First-principles data

Compound & Space group & System & Functional & Remark & Result \\
\hline
monoclinic HfO2 & P21/c & interstitial Co, net spin 0 μB at charge -1 and 1 μB at charge -2 & HISS & a lower electronic state was found; one charge is never the lowest (negative U); one vibration describes it poorly; such barriers missed their lab check, and real ones can be far lower & classical capture barrier from the configuration-coordinate curves (electron capture at charge -1) 0.35 eV \\
low quartz (O2Si) & - & Pt dopant on a Si site (PtSi), total spin moment of 1 μB in the +1 charge state and 2 μB in the 0 charge state & r2SCAN & the spin is unsure; a lower electronic state was found; such barriers missed their lab check, and real ones can be far lower & classical capture barrier from the configuration-coordinate curves (hole capture at charge 0) 0.00 eV; Marcus capture barrier (hole capture at charge 0) 0.01 eV \\
gallium nitride (GaN) & - & Si dopant on a N site (SiN), total spin moment of 0 μB in the +3 charge state and 1 μB in the +2 charge state & DD-r2SCAN & it has rearranged away from the named sites; one charge is never the lowest (negative U); the same atoms are lower as another defect; such barriers missed their lab check, and real ones can be far lower & classical capture barrier from the configuration-coordinate curves (electron capture at charge +3) 0.83 eV; Marcus capture barrier (electron capture at charge +3) 0.77 eV; classical capture barrier from the configuration-coordinate curves (hole capture at charge +2) 0.45 eV; Marcus capture barrier (hole capture at charge +2) 0.37 eV \\
zinc-blende Si0.5Ge0.5 & F-43m & Zn interstitial defect (Zn_i), chemically ordered alloy, total spin moment of 0 μ_B in the +2 charge state and 1 μ_B in the +1 charge state & DD-r2SCAN & such barriers missed their lab check, and real ones can be far lower & classical capture barrier from the configuration-coordinate curves (hole capture at charge +1) 0.07 eV; Marcus capture barrier (hole capture at charge +1) 0.08 eV \\
β-Si3N4 & P63/m & interstitial N, net spin 1 μB at charge -2 and 0 μB at charge -3, in a metastable form at charge -3 & DD-r2SCAN & one charge is never the lowest (negative U); such barriers missed their lab check, and real ones can be far lower & classical capture barrier from the configuration-coordinate curves (electron capture at charge -2) 0.10 eV; Marcus capture barrier (electron capture at charge -2) 0.13 eV; Marcus capture barrier (hole capture at charge -3) 1.92 eV \\
Si & - & vacancy (VSi), total spin moment of 1 μB in the +1 charge state and 0 μB in the 0 charge state & r2SCAN & the spin is unsure; a lower electronic state was found; the carrier changes its orbital on the way; may be wrong, to judge by measurements; from an extrapolated curve; such barriers missed their lab check, and real ones can be far lower & classical capture barrier from the configuration-coordinate curves (hole capture at charge 0) 0.05 eV; Marcus capture barrier (hole capture at charge 0) 0.05 eV \\
indium gallium zinc oxide (InGaZnO4) & P2/m & vacant In site next to a Li dopant on a Zn site (VIn–LiZn), cations ordered, In site, first shell of 6 O with mean distance 2.19 Å, m_tot = 2 μB at q = -2 and 1 μB at q = -3 & DD-r2SCAN & one charge is never the lowest (negative U); the pair isn't bound at some charges; from an extrapolated curve; such barriers missed their lab check, and real ones can be far lower & classical capture barrier from the configuration-coordinate curves (hole capture at charge -3) 0.25 eV \\
4H-CSi & P6_3mc & Fe interstitial defect (Fe_i), total spin moment of 0 μB in the +2 charge state and 1 μB in the +1 charge state, with a metastable structure in the +1 charge state & r2SCAN & from an extrapolated curve; such barriers missed their lab check, and real ones can be far lower & classical capture barrier from the configuration-coordinate curves (electron capture at charge +2) 1.39 eV \\
aluminum nitride (AlN) & - & vacant Al site next to an Y dopant on an Al site (VAl–YAl), total spin moment of 3 μB in the 0 charge state and 2 μB in the -1 charge state & HSE06 & the spin is unsure; such barriers missed their lab check, and real ones can be far lower & classical capture barrier from the configuration-coordinate curves (hole capture at charge -1) 0.77 eV; Marcus capture barrier (hole capture at charge -1) 0.66 eV \\
corundum (Al2O3) & - & Cr dopant on an Al site (CrAl), total spin moment of 3 μB in the 0 charge state and 4 μB in the -1 charge state & HSE06 & from an extrapolated curve; such barriers missed their lab check, and real ones can be far lower & classical capture barrier from the configuration-coordinate curves (electron capture at charge 0) 0.04 eV \\
Si2N2O & Cmc21 & interstitial H, net spin 0 μB at charge +1 and 1 μB at charge 0 & HSE06 & a lower electronic state was found; one charge is never the lowest (negative U); the carrier changes its orbital on the way; one vibration describes it poorly; such barriers missed their lab check, and real ones can be far lower & classical capture barrier from the configuration-coordinate curves (hole capture at charge 0) 0.07 eV \\
β-Ga2O3 & C2/m & As dopant on an O site (AsO), O sublattice position coordinated by 3 Ga atoms, mean separation 1.91 Å, total spin magnetization 0 μB (charge state +3), 1 μB (charge state +2), metastable state of the +3 defect & r2SCAN & it has rearranged away from the named sites; one charge is never the lowest (negative U); the host also self-traps holes; such barriers missed their lab check, and real ones can be far lower & classical capture barrier from the configuration-coordinate curves (hole capture at charge +2) 0.01 eV \\
monoclinic O2Zr & P2_1/c & Te dopant on an O site (TeO), O sublattice position coordinated by 4 Zr atoms, mean separation 2.21 Å, total spin magnetization 1 μB (charge state +5), 0 μB (charge state +4), metastable state of the +5 defect & DD-r2SCAN & it has rearranged away from the named sites; one charge is never the lowest (negative U); an unsure charge correction; the host also self-traps holes; such barriers missed their lab check, and real ones can be far lower & classical capture barrier from the configuration-coordinate curves (hole capture at charge +4) 0.03 eV; Marcus capture barrier (hole capture at charge +4) 0.01 eV \\
HfO4Si & I4_1/amd & vacant Si site (VSi), total spin moment of 4 μB in the +2 charge state and 3 μB in the +1 charge state, with a metastable structure in the +1 charge state & DD-r2SCAN & the same atoms are lower as another defect; such barriers missed their lab check, and real ones can be far lower & classical capture barrier from the configuration-coordinate curves (hole capture at charge +1) 0.00 eV; Marcus capture barrier (hole capture at charge +1) 0.00 eV \\
HfZrO4 & Pc & W on Hf's site, net spin 0 μB at charge +2 and 1 μB at charge +1 & HISS & the host also self-traps holes; such barriers missed their lab check, and real ones can be far lower & classical capture barrier from the configuration-coordinate curves (hole capture at charge +1) 1.55 eV; Marcus capture barrier (hole capture at charge +1) 1.31 eV \\